Computed values

r2SCAN meta-GGA gives Cu2P3O10 (P21/m) a mean Bader charge (Cu) of 1.49 e, a mean Bader charge (P) of 3.89 e and a mean Bader charge (O) of -1.46 e.

r²SCAN+rVV10 predicts that InBi5 (Cmmm) has a mean Bader charge (In) of 0.25 e and a mean Bader charge (Bi) of -0.05 e.

r²SCAN+rVV10 predicts that BaMgSbH (P3m1) has a calculated least direct gap with spin-orbit coupling of 2.38 eV.

r²SCAN+rVV10 shifted to the HSE06 gap predicts that (H3O)4(SO4)2·9H2O (Cm) has an onset of direct absorption at 1 per μm of 8.21 eV, a calculated onset above band gap of 0.98 eV, an onset of direct absorption at 10 per μm of 9.23 eV, a direct absorption at 589 nm of 0.00 per μm and an efficiency of an ideal solar cell 0.5 μm thick by direct absorption of 0.0 %.